First-principles data

LiGaO2 (space group P63/mmc) by MACE-MPA-0 (machine-learned potential) (remark: without LO-TO splitting) -> ω_max(Γ) 864 1/cm
cubic Cu4IrMo (space group F-43m) by PBEsol (remark: without LO-TO splitting) -> ω_max(Γ) 419 1/cm